Computed values

## orthorhombic Ga2AlNP2 (space group Imm2)
N12 results
calculated smallest direct gap: 0.539 eV

## orthorhombic LiAgTe (space group Cmme)
HSE06 results
calculated smallest direct gap: 3.130 eV

## weberite-type La3TaO7, +1% [100] uniaxial strain
GW (G0W0@r²SCAN) results
calculated smallest direct gap: 5.401 eV
observed: unstrained La3TaO7 (orthorhombic weberite, Cmcm): band gap = 4.6 eV

## Cs2KCo3Se6 (space group C2/m), +2.4% biaxial strain in the (100) plane
r2SCAN results
calculated smallest direct gap: 0.967 eV

## monoclinic Sr2As2O2S3 (space group C2/m)
HSE06 results
calculated smallest direct gap: 1.976 eV

## BaSr2S3 (space group Immm)
HSE06 results
calculated smallest direct gap: 3.496 eV
hole mass (harmonic mean over directions): 0.551 m_e
shear modulus (Hill average): 30.63 GPa
Young's modulus (Hill average): 75.92 GPa
Poisson's ratio (Hill average): 0.239
longitudinal speed of sound in a polycrystal: 4.812 km/s

## monoclinic Sb2OSe2 (space group C2/m)
HISS results
calculated smallest direct gap: 1.725 eV

## monoclinic ZnGaAlS2O2 (space group C2), under biaxial strain of +1% in the (001) plane
HSE06 results
calculated smallest direct gap: 2.795 eV
energy relative to the unstrained cell: 1.722 meV/atom
mean in-plane stress, positive in tension: 1.634 GPa

## tetragonal Li2MgGeTe4 (space group I-4), under biaxial strain of -1% in the (001) plane
optB86b-vdW results
calculated smallest direct gap: 1.340 eV

## monoclinic strontium metavanadate (space group C2/m), under biaxial strain of +0.8% in the (010) plane
r2SCAN results
calculated smallest direct gap: 3.011 eV

## orthorhombic B3N2As (space group C222)
GFN1-xTB (tight binding) results
calculated smallest direct gap: 3.120 eV

## tetragonal Sr3AsClBr2 (space group P4/mmm)
HSE06 results
calculated smallest direct gap: 2.318 eV
hole mass (harmonic mean over directions): 0.409 m_e
shear modulus (Hill average): 20.54 GPa
Young's modulus (Hill average): 50.70 GPa
elastic constant C11: 77.04 GPa
elastic constant C12: 10.52 GPa